First-principles data

[a mean-field microkinetic model on r²SCAN+rVV10//rev-vdW-DF2 (worse than guessing on published processes)] thermal ALD growth of RhAl (Rh(CH2CHCH2)3 → AlH3(N(CH3)3)) on RhAl(110) with mixed Al/Rh termination, doses: 10 Pa for 2 s then 100 Pa for 10 s, with 5 s purges (remark: this model missed its lab check; the model has no sink for the precursor's carbon, so any that stays limits growth; the cycles deposit an excess of the co-reactant's metal, off the film's composition, with solid C favoured; the co-reactant alone keeps depositing its own metal): net Al growth per cycle (300 °C) = 11000 atoms/nm², net Rh growth per cycle (300 °C) = 0.21 atoms/nm², net Al growth per cycle (400 °C) = 470000 atoms/nm², net Rh growth per cycle (400 °C) = 0.31 atoms/nm²
[a mean-field microkinetic model on rev-vdW-DF2 (worse than guessing on published processes)] thermal ALD of IrAl on Al/Ir-terminated IrAl(110) from Ir(Me-amd)(CO)2, then Al(CH3)3, doses: 10 Pa for 2 s then 100 Pa for 10 s, with 5 s purges, Me-amd: N,N'-dimethylacetamidinate (remark: this model missed its lab check; growth from the precursor alone may be false; the precursor already loosens a ligand as it lands; the model has no sink for the precursor's carbon, so any that stays limits growth; no growth of IrAl, with solid C favoured; that may be false, as this functional puts deposition too far uphill; not yet steady): net Al growth per cycle (100 °C) = 0.00 atoms/nm², net Ir growth per cycle (100 °C) = 0.082 atoms/nm²
[a mean-field microkinetic model on RPBE//rev-vdW-DF2 (worse than guessing on published processes)] thermal ALD of Al3Sc on Al/Sc-terminated Al3Sc(111) from Sc(N(CH3)2)3, then Al(CH3)3, then H2, doses: 10 Pa for 2 s then 100 Pa for 10 s then 100 Pa for 10 s, with 5 s purges (remark: this model missed its lab check; growth from the precursor alone may be false; the model has no sink for the precursor's carbon, so any that stays limits growth; saturation is unsure, as dense layers rebuild the surface; no growth of Al3Sc; that may be false, as this functional puts deposition too far uphill): net Al growth per cycle (100 °C) = 0.00 atoms/nm², net Sc growth per cycle (100 °C) = 0.00 atoms/nm²
[a mean-field microkinetic model on r²SCAN+rVV10//rev-vdW-DF2 (worse than guessing on published processes)] thermal ALD sequence of TiCl4 followed by Al(CH3CH(CH2)CH3)3 for Al3Ti growth on (110)-oriented, Al-terminated Al3Ti, doses: 10 Pa for 2 s then 100 Pa for 10 s, with 5 s purges (remark: this model missed its lab check; self-limited growth, off the film's composition, with solid TiC favoured; not yet steady): net Al growth per cycle (100 °C) = 0.12 atoms/nm², net Ti growth per cycle (100 °C) = 0.18 atoms/nm²
[a mean-field microkinetic model on r²SCAN+rVV10//rev-vdW-DF2 (worse than guessing on published processes)] thermal ALD of RuAl on Al-terminated RuAl(100) from Ru(acac)2(CO)2, then Al(CH3CH(CH2)CH3)3, doses: 10 Pa for 2 s then 100 Pa for 10 s, with 5 s purges, acac: acetylacetonate (remark: this model missed its lab check; the model has no sink for the precursor's carbon, so any that stays limits growth; no growth of RuAl, with solid Al2O3 favoured; that may be false, as this functional puts deposition too far uphill; the co-reactant alone keeps depositing its own metal; not yet steady): net Al growth per cycle (400 °C) = 0.21 atoms/nm², net Ru growth per cycle (400 °C) = 0.00 atoms/nm²
[a mean-field microkinetic model on optB88-vdW//rev-vdW-DF2 (worse than guessing on published processes)] thermal ALD, film: CoAl, starting surface: CoAl(110), mixed Al/Co termination, pulse sequence: CoCl2, Al(CH3)3, H2, doses: 10 Pa for 2 s then 100 Pa for 10 s then 100 Pa for 10 s, with 5 s purges (remark: this model missed its lab check; growth from the precursor alone may be false; self-limited growth, off the film's composition, with solid C favoured): net Al growth per cycle (200 °C) = 2.5 atoms/nm², net Co growth per cycle (200 °C) = 9.5 atoms/nm²
[a mean-field microkinetic model on optB88-vdW//rev-vdW-DF2 (worse than guessing on published processes)] thermal ALD of TiAl on Al-terminated γ-TiAl(110) from TiI4, then AlH3(N(CH3)3), doses: 10 Pa for 2 s then 100 Pa for 10 s, with 5 s purges (remark: this model missed its lab check; some by-products' volatility is assumed; self-limited growth, off the film's composition, with solid TiH2 favoured; the outcome rests on a by-product's vapour pressure, which is very unsure): net Al growth per cycle (200 °C) = 2.5 atoms/nm², net Ti growth per cycle (200 °C) = 0.95 atoms/nm²
[a mean-field microkinetic model on RPBE//rev-vdW-DF2 (worse than guessing on published processes)] thermal ALD of Al3Ta on Al-terminated Al3Ta(110) from Ta(N(CH3)2)5, then Al(CH3CH(CH2)CH3)3, doses: 10 Pa for 2 s then 100 Pa for 10 s, with 5 s purges (remark: this model missed its lab check; the model has no sink for the precursor's carbon, so any that stays limits growth; saturation is unsure, as dense layers rebuild the surface; no growth of Al3Ta; that may be false, as this functional puts deposition too far uphill): net Al growth per cycle (400 °C) = 0.00 atoms/nm², net Ta growth per cycle (400 °C) = 0.00 atoms/nm²
[a mean-field microkinetic model on r²SCAN+rVV10//rev-vdW-DF2 (worse than guessing on published processes)] thermal ALD of CuAl2 on Al-terminated θ-CuAl2(001) from [CuCl]3, then Al(CH3)3, doses: 10 Pa for 2 s then 100 Pa for 10 s, with 5 s purges (remark: this model missed its lab check; growth from the precursor alone may be false; saturation is unsure, as dense layers rebuild the surface; self-limited growth, off the film's composition, with solid C favoured): net Al growth per cycle (200 °C) = 0.14 atoms/nm², net Cu growth per cycle (200 °C) = 2.5 atoms/nm², net Al growth per cycle (300 °C) = 4.6 atoms/nm², net Cu growth per cycle (300 °C) = 7.4 atoms/nm²
[a mean-field microkinetic model on r²SCAN+rVV10//rev-vdW-DF2 (worse than guessing on published processes)] thermal ALD of NiAl on Al/Ni-terminated NiAl(110) from Ni(iPr-dad)2, then Al(CH3)3, doses: 10 Pa for 2 s then 100 Pa for 10 s, with 5 s purges, iPr-dad: 1,4-diisopropyl-1,4-diazabutadiene (remark: this model missed its lab check; the model has no sink for the precursor's carbon, so any that stays limits growth; no growth of NiAl, with solid C favoured; that may be false, as this functional puts deposition too far uphill; not yet steady): net Al growth per cycle (300 °C) = 0.0058 atoms/nm², net Ni growth per cycle (300 °C) = 0.00 atoms/nm²